Simulation summary

Formula & Symmetry & Case & Theory & Remark & Result \\
\hline
m-HfO$_{2}$ & - & Lu$_{\mathrm{Hf}}$-Ta$_{\mathrm{Hf}}$ associate, ground-state structure at each charge state q & HSEsol & the supercell may bias an open shell's anisotropy; not checked against measurements & rate of change of the formation energy with equibiaxial tensile strain in (001), charge +1, Fermi level at the top of the valence band -27 meV/%; strain derivative of the defect formation energy under uniaxial tension along [100], charge state +1, Fermi level at the VBM 8 meV/% \\
ordered Hf$_{0.5}$Zr$_{0.5}$O$_{2}$ & Pc & W$_{\mathrm{Hf}}$-V$_{\mathrm{O}}$ associate, ordered phase of the alloy, minimum-energy defect configuration at each q & DD-r2SCAN & the supercell may bias an open shell's anisotropy; not checked against measurements & rate of change of the formation energy with equibiaxial tensile strain in (001), charge +3, Fermi level at the top of the valence band -31 meV/%; strain derivative of the defect formation energy under uniaxial tension along [100], charge state +3, Fermi level at the VBM -70 meV/% \\
low quartz (SiO$_{2}$) & - & C$_{\mathrm{O}}$-Ga$_{\mathrm{Si}}$ associate, ground-state structure at each charge state q & DD-r2SCAN & the pair may not be bound; the supercell may bias an open shell's anisotropy; depends on the cell's size; not checked against measurements & rate of change of the formation energy with equibiaxial tensile strain in (001), charge -2, Fermi level at the top of the valence band -49 meV/%; strain derivative of the defect formation energy for uniaxial stress along [100] (tensile strain positive), charge state -2, E$_{F}$ at the VBM, minimum over defect orientations -102 meV/%; strain coefficient of the formation energy (tension positive) for uniaxial loading along [100] with free lateral relaxation, most positive over orientations, charge -2, Fermi level at E$_{V}$ 53 meV/% \\
monoclinic ZrO2 & P21/c & Mg on Zr's site next to N on O's site, in its lowest form at each charge & r2SCAN & the supercell may bias an open shell's anisotropy; not checked against measurements & rate of change of the formation energy with equibiaxial tensile strain in (001), charge +2, Fermi level at the top of the valence band -81 meV/%; strain derivative of the defect formation energy under uniaxial tension along [100], charge state +2, Fermi level at the VBM -15 meV/% \\
β-Ga$_{2}$O$_{3}$ & C2/m & Hf$_{\mathrm{Ga}}$-Mg$_{\mathrm{Ga}}$ associate, ground-state structure at each charge state q & HSEsol & the supercell may bias an open shell's anisotropy; not checked against measurements & rate of change of the formation energy with equibiaxial tensile strain in (001), charge +1, Fermi level at the top of the valence band -182 meV/%; strain derivative of the defect formation energy under uniaxial tension along [100], charge state +1, Fermi level at the VBM -40 meV/% \\
α-Al2O3 & R-3c & Cl on O's site next to Zn on Al's site, in its lowest form at each charge & HSE06 & the supercell may bias an open shell's anisotropy; not checked against measurements & rate of change of the formation energy with equibiaxial tensile strain in (001), charge +1, Fermi level at the top of the valence band -370 meV/%; strain derivative of the defect formation energy for uniaxial stress along [100] (tensile strain positive), charge state +1, E$_{F}$ at the VBM, minimum over defect orientations -142 meV/%; strain coefficient of the formation energy (tension positive) for uniaxial loading along [100] with free lateral relaxation, most positive over orientations, charge +1, Fermi level at E$_{V}$ -116 meV/% \\
C-type Y$_{2}$O$_{3}$ & - & Ca$_{\mathrm{Y}}$-F$_{\mathrm{O}}$ associate, ground-state structure at each charge state q & DD-r2SCAN & the supercell may bias an open shell's anisotropy; not checked against measurements & minimum dE_f/dε over defect orientations for biaxial tensile strain in the (001) plane, q = +1, E$_{F}$ at the VBM -55 meV/%; largest (most positive) strain derivative of the formation energy among defect orientations, (001) biaxial tension, charge state +1, Fermi level at the valence band maximum -24 meV/%; strain derivative of the defect formation energy for uniaxial stress along [110] (tensile strain positive), charge state +1, E$_{F}$ at the VBM, minimum over defect orientations -25 meV/%; strain coefficient of the formation energy (tension positive) for uniaxial loading along [110] with free lateral relaxation, most positive over orientations, charge +1, Fermi level at E$_{V}$ -5 meV/% \\
hafnon (HfSiO$_{4}$) & - & vanadium atom occupying a Hf lattice site, ground-state structure at each charge state q & HSE06 & the supercell may bias an open shell's anisotropy; not checked against measurements & slope of the defect formation energy versus biaxial strain in the (001) plane (tensile positive) for charge state 0 131 meV/%; ∂E$_{form}$/∂ε for [100] uniaxial loading with free lateral relaxation, tensile strain positive, charge 0 62 meV/% \\